[rev-vdW-DF2//r²SCAN+rVV10] β-Si3N4(0001) with a mixed termination of 6.0 NH and 6.0 F per nm², etch step (*N)2SiF2 + HCl(g) → (*N)SiClF2 + *NH (HCl breaking the Si-N back bond; once the site has reacted with 1 HF; the site also has a dative bond to *NH2), 1.50 nm² surface cell (remark: not checked against measurements): adsorption energy before reaction (negative if bound) = -0.32 eV
[r²SCAN] zincblende gallium monophosphide in F-43m, Rh replacing Ga, charge-state-specific ground-state geometry (remark: the spin is unsure; not checked against measurements): transition level above valence band (+1/0) = 0.42 eV, pressure coefficient of the transition level's height above the valence band (+1/0) = -14 meV/GPa, pressure coefficient of the transition level's depth below the conduction band (+1/0) = -5 meV/GPa
[ωB97M-V/SMD//B3LYP-D4] TS1 for H3PO4 cleavage of the Si-C bond in Si(OH)2F-CH3, a cluster model of low-k organosilicate glass, in water, 3 further explicit waters, etchant at 1 mol/L, associative path; at this point: Si-O forms: Si-C Wiberg bond order (bond to the leaving group) = 0.82, intrinsic atomic orbital charge on the central Si = 1.86 e, intrinsic atomic orbital charge on the leaving C = -0.93 e, Si-O Wiberg bond order (forming bond) = 0.20
[r²SCAN molecular dynamics] initially clean TiN(100) with 1.4 Cl atoms added per nm², recoil ejection of TiCl from the surface, TiCl launched as a whole with 8.739 eV along the outward normal, its Ti having 5 bonds to surface N and lying 2.35 Å below the outermost atom, 0.71 nm² surface cell, T = 0 K, single trajectory: force pulling the TiCl back (at 153.86 fs) = 0.55 eV/Å, force pulling the TiCl back (at 201.58 fs) = 0.22 eV/Å